Calculated properties

| Formula | Space group | System | Theory | Remark | Result |
|---|---|---|---|---|---|
| Si2CN4 | Aea2 | uniaxially strained by +1% along [010] | WC | doubtful | mh* (harmonic average over directions) 2.198 m₀ |
| C3H3N7S3 | P-1 | P = 1.5 GPa | HISS | doubtful | mh* (harmonic average over directions) 4.748 m₀ |
| Pd6NiBi intermetallic | P4/mmm | uniaxially strained by -1% along [001] | DFT-PBEsol | - | ⟨ε⊥⟩ 0.442 % |
| SrBa2Te3 (strontium barium telluride) | P-3m1 | - | MS2 | - | mh* (harmonic average over directions) 0.407 m₀ |